rhombohedral lanthanum tungsten nitride / r²SCAN / crystal density: 9.34 g cm⁻³ / energy above the lowest-energy combination of other phases: -93 meV/atom / atomisation energy per atom: 6.47 eV/atom
ScInS3 [Cmc21, orthorhombic] / r²SCAN / crystal density: 3.53 g cm⁻³ / energy above the lowest-energy combination of other phases: 45 meV/atom / atomisation energy per atom: 4.49 eV/atom
La24Ga7SbO48 [Cm, monoclinic] / r²SCANh / crystal density: 6.14 g cm⁻³ / energy above the lowest-energy combination of other phases: 18 meV/atom
GaSiO3 [P-31m, trigonal] / GGA-PBEsol / crystal density: 4.22 g cm⁻³ / energy above the lowest-energy combination of other phases: 11 meV/atom
MgCd15Zn16Se32 [I-4m2, tetragonal] / HSEsol / crystal density: 5.49 g cm⁻³ / energy above the lowest-energy combination of other phases: 14 meV/atom
GdWGe [P4/nmm, tetragonal] / r²SCAN / crystal density: 11.34 g cm⁻³ / energy above the lowest-energy combination of other phases: 202 meV/atom / atomisation energy per atom: 5.70 eV/atom / electronic density of states at the Fermi level N(EF): 0.49 per eV per atom
tetragonal rutile tin(IV) oxide / r²SCAN / crystal density: 6.90 g cm⁻³ / energy above the lowest-energy combination of other phases: -514 meV/atom / atomisation energy per atom: 4.85 eV/atom; vs measured: density = 6.95 g/cm³ (298 K), cohesive energy = 4.77 eV per atom (tetragonal, atomization enthalpy at 298 K, thermochemical cycle)
Y5GeTe5 [C2/m] / r²SCAN+rVV10 / crystal density: 5.67 g cm⁻³ / energy above the lowest-energy combination of other phases: -4 meV/atom / atomisation energy per atom: 5.07 eV/atom / electronic density of states at the Fermi level N(EF): 0.22 per eV per atom
Gd3CuO6 [P-1, triclinic] / r²SCAN+U+rVV10 / crystal density: 7.94 g cm⁻³ / energy above the lowest-energy combination of other phases: 23 meV/atom
Cd5SeS4 [Cmc21, orthorhombic] / r²SCAN / crystal density: 4.90 g cm⁻³ / energy above the lowest-energy combination of other phases: 2 meV/atom / atomisation energy per atom: 2.77 eV/atom
BaEuO2 [R-3m] / r²SCAN / crystal density: 7.29 g cm⁻³ / energy above the lowest-energy combination of other phases: 22 meV/atom / atomisation energy per atom: 5.35 eV/atom / electronic density of states at the Fermi level N(EF): 0.67 per eV per atom
BaAg2Ge2 [I4/mmm, tetragonal] / r²SCAN+rVV10 / crystal density: 7.33 g cm⁻³ / energy above the lowest-energy combination of other phases: 13 meV/atom / atomisation energy per atom: 3.71 eV/atom / electronic density of states at the Fermi level N(EF): 0.34 per eV per atom